Calculated properties

We ran r2SCAN on HfCoSi(201) surface in #62 and found that its specific surface energy is 2.40 J/m^2. We ran r2SCAN on Ruddlesden-Popper Sr3Fe2O6 in #139 and found that its modulus of elasticity in shear is 61 GPa and its elastic modulus (E) is 155 GPa. We ran r2SCAN+rVV10 on GaAlBi2 in #122 and found that its average volume per atom is 31.7 A^3/atom. When Tb2Se3 in #62 is calculated with HSE06+D3, the mass density is 7.87 g/cm³ and the signed distance to the hull of all other phases (positive above) is -86 meV/atom. When FeIn(BO3)2 in #148 is calculated with r2SCAN+U, the modulus of elasticity in shear is 88 GPa and the elastic modulus (E) is 229 GPa. When TiCrC2 in #194 is calculated with PBEsol, the mass density is 5.80 g/cm³, the signed distance to the hull of all other phases (positive above) is 34 meV/atom and the DOS at E_F is 0.10 per eV per atom. We ran derived from VASP (r2SCAN) and from the RPA on formation and cohesion (on r2SCAN's orbitals) on Li2Pd in #191 and found that its RPA–DFT formation energy discrepancy is 0.005 eV atom⁻¹. We ran r2SCAN on the (20-3) surface of Mn3Ga2Al2 in C2/m and found that its specific surface energy is 1.37 J/m^2. We ran r2SCAN on AlIr2O6 in #150 (remark: the magnetic order is undecided) and found that its magnetization M is 0.00 μB/atom. When Mn3SnGe2 in #191 is calculated with r2SCAN, the mass density is 6.94 g/cm³, the signed distance to the hull of all other phases (positive above) is 82 meV/atom, the cohesive energy of the solid is 3.52 eV atom⁻¹ and the DOS at E_F is 0.44 per eV per atom. We ran r2SCAN on La2PtGe3 in #164 and found that its average volume per atom is 23.2 A^3/atom. We ran HSE06 on AgSbTe in Pnma and found that its calculated minimum direct band gap is 0.14 eV.